Simulation summary

| Crystal | Space group | Method | Remark | Result |
|---|---|---|---|---|
| LaMn2SiN | Cmcm | DFT (LDA) | not the ground state | density of states N(E) averaged over approximately E$_F$ ± 0.4 eV 0.710 states/eV per atom; spin polarization around the Fermi energy -13.79 %; max. atomic spin moment m$_s$ 1.510 μB |
| YTiPd6 | Pmm2 | DFT (r2SCAN) | - | density of states N(E) averaged over approximately E$_F$ ± 0.4 eV 0.461 states/eV per atom |